Computed values

We ran DFT (r2SCAN) on LaMg₅Sr₄(101) (#123) (12.0 Å thick film) and found that its mean NN distance is 3.531 Å, its slab thickness between the outermost nuclei is 11.56 Å and its shortest interatomic distance is 3.392 Å.

When V3Mo2Ru (P4/mmm) is calculated with DFT (PBEsol), the N(E) within ~0.2 eV of EF is 0.699 states/eV per atom, the shear modulus (VRH average) is 91.08 GPa, the VRH-averaged elastic modulus E is 244.1 GPa, the elastic modulus C11 is 439.3 GPa, the elastic modulus C12 is 167.7 GPa and the elastic modulus C13 is 158.9 GPa.

When Ge₂S₃Sb (#2) is calculated with mBEEF, the N(E) within ~0.4 eV of EF is 0.189 states/eV per atom.

When the (11-20) surface of TlCrOsO6 (P312) (10.2 Å film) is calculated with HISS, the calculated bandgap is 0.71 eV.

When Ag₂Cd₂Cu₂GeSe₈Sn (#5) is calculated with MACE-MPA-0 (machine-learned potential), the shear modulus (VRH average) is 13.95 GPa, the VRH-averaged elastic modulus E is 37.98 GPa, the highest phonon frequency at q = 0 for the cell used in the calculation is 225.4 cm^-1, the mixing enthalpy with respect to I4̄ AgCuCdGeSe₄ and I4̄ AgCuCdSnSe₄ is 2.816 meV atom⁻¹, the Hill-averaged Poisson ratio is 0.361 and the longitudinal sound speed in the polycrystalline material is 3.424 km/s.

We ran DFT (r2SCAN) on LaP₂Pd₄ (#136) and found that its a is 7.903 Å and its c is 3.752 Å.

We ran MACE-MPA-0+D3(BJ) (machine-learned potential) on BaPb2Sc4O9 (R-3m) and found that its formation enthalpy is -3.01 eV per atom.

When Pd₈Pt₂Sn (#12) is calculated with MACE-MPA-0 (machine-learned potential), the bulk modulus B0 is 168 GPa.

When the (11-20) surface of SrMg2As2 (P-3m1) (17.6 Å film) is calculated with HISS, the IP is 4.82 eV.

We ran hybrid DFT (HSE06) on a neutral H interstitial defect (Hᵢ) in Ba₃PoSe₂ (#164) (24 atoms/cell) (remark: doubtful: differences from other cells or methods may come from unequal k-meshes, smearings or other settings) and found that its maximum atom-resolved spin moment is 0.108 μ_B.

We ran HISS on a vanadium dopant on a Ti site in L12 Al₃Ti (#221) (1-in-8 replacement) and found that its N(E) within ~0.4 eV of EF is 0.419 states/eV per atom.

When the neutral Al self-interstitial (Alᵢ) in Al₄CoIr₂ (#166) (28 atoms/cell) is calculated with DFT (r2SCAN), the N(E) within ~0.4 eV of EF is 0.418 states/eV per atom.